* Na₃LiH₄Se₄ (space group P2, #3): PBEsol effective mass of electrons 0.35 m_0
* Cs₂AgRhF₆ (space group Fm3̄m, #225): r2SCAN+SOC effective mass of electrons 0.88 m_0
* ZrTiPt₂Si₂ (space group R3m, #160): PBEsol effective mass of electrons 0.44 m_0
* Cr₂MnZnF₈ (space group C2/m, #12): r2SCAN+rVV10 (remark: not the ground state) effective mass of electrons 0.70 m_0
* CuGaO₂ (space group Cmcm, #63): PBEsol effective mass of electrons 0.47 m_0
* Al4InGaSe6 (space group Cm): rev-vdW-DF2 (remark: doubtful) effective mass of electrons 0.42 m_0
* Mg₂Cd₄Se₃S₂Te (space group Cm, #8): r2SCAN effective mass of electrons 0.15 m_0
* In₃GaSbAs₃ (space group Pm, #6): HISS+SOC effective mass of electrons 0.05 m_0
* Be₂HgZnS₄ (space group Cm, #8): r2SCAN+D4 effective mass of electrons 0.24 m_0
* RbK2P (space group Fm-3m): LDA effective mass of electrons 0.12 m_0
* Cs4BeAs2 (space group R-3m): r2SCAN effective mass of electrons 0.33 m_0
* InAl₂Se₃ (space group C2/m, #12): MS0 (remark: doubtful) effective mass of electrons 0.36 m_0
* Ca₅ZnO₆ (space group C2/m, #12): PBEsol+U effective mass of electrons 0.39 m_0
* Ca3Nb2O8 (space group C2/m): r2SCAN effective mass of electrons 0.65 m_0
* InGaAl3Sb5 (space group Cm): r2SCAN effective mass of electrons 0.16 m_0
* Ag₃Cd₂HgP₃S₁₂ (space group C2, #5): r2SCAN effective mass of electrons 0.32 m_0
* HfZrS₂Se₂ (space group Cm, #8), two-dimensional crystal, 3 layers: rVV10 (remark: doubtful) effective mass of electrons 0.49 m_0
* Bi2I5Br (space group P1): r2SCAN+D3(BJ) effective mass of electrons 0.63 m_0
* B₅N₄P (space group I4̄, #82): LDA (remark: doubtful) effective mass of electrons 0.36 m_0
* ordered GeS₀.₅Te₀.₅ (space group Pmc2₁, #26), two-dimensional crystal, 2 layers: LDA (remark: doubtful) effective mass of electrons 0.18 m_0
* Fr₅BrClI₃ (space group Cm, #8): SOGGA effective mass of electrons 0.31 m_0
* Ba₂TlPCl₂ (space group P6̄m2, #187): LAK effective mass of electrons 1.12 m_0
* BaSnPbTe₃ (space group C2/m, #12): BLYP effective mass of electrons 0.19 m_0
* Rb₃RhF₆ (space group P3̄m1, #164): HLE17 (remark: doubtful) effective mass of electrons 7.47 m_0